Formula  Space group  Method  Remark  Result
P-4m2 InGaSb2(100) [zincblende (110)] on C2/c Y2SiO5(20-1)  -  r²SCAN+rVV10  -  work of separation 0.604 J/m2; shortest interatomic distance across the interface 1.87 Å; interface dipole Δ 0.958 eV
Cu/BeTe (110) stack  -  r²SCAN with HSE06 band edges  this method failed a lab check: a barrier's change between two contacts on one III–V crystal; this method failed a lab check: a barrier's change between two nitrides or other such compounds on Si or Ge  Schottky barrier to the conduction band 1.77 eV; Schottky barrier to the valence band 0.637 eV
BiAlO3 (11-20) [R3c] grown on BiFeO3 (11-20) [R3c]  -  r²SCAN+rVV10  -  work of separation 2.49 J/m2; shortest interatomic distance across the interface 1.86 Å; interface dipole Δ -0.475 eV
CoSi2/BeTe (110) stack  -  r²SCAN with HSE06 band edges  this method failed a lab check: a barrier's change between two contacts on one III–V crystal; this method failed a lab check: a barrier's change between two nitrides or other such compounds on Si or Ge  Schottky barrier to the conduction band 1.74 eV; Schottky barrier to the valence band 0.665 eV
P42/nmc HfO2(101) on I41/a SrAu2O4(100)  -  r²SCAN+rVV10  -  work of separation 2.03 J/m2; shortest interatomic distance across the interface 1.96 Å; interface dipole Δ -0.0174 eV
InGaP2 (100) [P-4m2] [zincblende (110)] covered by CuGaSe2 (110) [I-42d]  -  r²SCAN+rVV10 with HSE06 band edges  -  valence band discontinuity ΔEv (positive if higher in the film) 0.104 eV; conduction band discontinuity ΔEc (positive if higher in the film) -0.313 eV
I41/amd Mg2NF(101) on R3m MoS2(0001)  -  r²SCAN+rVV10  -  work of separation 0.418 J/m2; shortest interatomic distance across the interface 2.84 Å; interface dipole Δ -0.897 eV
Pm-3m NdZn(110) on Fm-3m CdF2(110)  -  r²SCAN+rVV10 with HSE06 band edges  this method failed a lab check: a barrier's change between two metals on one substrate; 4f levels left out  Schottky barrier to the conduction band 0.285 eV; Schottky barrier to the valence band 4.94 eV
CsF (100) [Fm-3m] grown on Cu2HgSiTe4 (001) [I-42m]  -  r²SCAN+rVV10  -  work of separation 0.362 J/m2; shortest interatomic distance across the interface 2.06 Å; interface dipole Δ -1.72 eV
Ta3N  Fddd  r2SCAN meta-GGA  -  V/N 15 Å3/atom
Ru(0001) on BeO(11−20) (wurtzite structure)  -  r²SCAN+rVV10  -  film–substrate separation 2.25 Å
ScS (100) [Fm-3m] grown on ScPt3 (100) [Pm-3m]  -  r²SCAN+rVV10  -  work of separation 2.73 J/m2; shortest interatomic distance across the interface 2.48 Å; contact potential difference V_CPD -2.45 eV
R-3 MnTiO3(0001) on F-43m CdTe(111)B  -  r²SCAN+rVV10 with HSE06 band edges  -  valence band discontinuity ΔEv (positive if higher in the film) -0.807 eV; conduction band discontinuity ΔEc (positive if higher in the film) 1.26 eV
Ge0.875Sn0.125/Si heterostructure, strained to Ge (001)  -  HSE06 + spin-orbit coupling  -  conduction band discontinuity ΔEc (positive if higher in the second layer) -0.691 eV; valence band discontinuity ΔEv (positive if higher in the first layer) 0.777 eV; computed energy gap of the second layer 0.469 eV
ScZrTiOs3  P4mm  r2SCAN meta-GGA  -  ρ_calc 12.91 g/cm^3; energy above the convex hull of competing phases 32 meV per atom; atomization energy per atom 7.03 eV atom⁻¹; DOS at EF 0.33 per eV per atom
P6/mmm LaZn5(0001) on F-43m ZnS(110)  -  r²SCAN+rVV10  -  shortest interatomic distance across the interface 2.30 Å; interface dipole Δ -0.143 eV